Compound & Symmetry & Theory & Result \\
\hline
Ca$_{2}$ZrMoO$_{6}$ & P2$_{1}$/c, monoclinic & r²SCAN+U & theoretical E$_{g}$ (direct) 1.55 eV \\
Ti$_{5}$Co$_{4}$In & P4/mmm, tetragonal & r2SCAN & Ti 3d projected DOS at the Fermi level (states/eV per Ti atom) 0.81; Co 3d projected DOS at the Fermi level (states/eV per Co atom) 0.20; In 5s projected DOS at the Fermi level (states/eV per In atom) 0.011; In 5p projected DOS at the Fermi level (states/eV per In atom) 0.18 \\